Formula; Space group; System; Method; Result
triclinic Sr8Ru4WTeO24; P-1; (001)-oriented surface; r2SCAN; surface energy per unit area 0.66 J m-2
monoclinic Sr3NiZn2Sb4; P2_1/m; spin polarization neglected; r2SCAN; V/N 27.3 Å³ per atom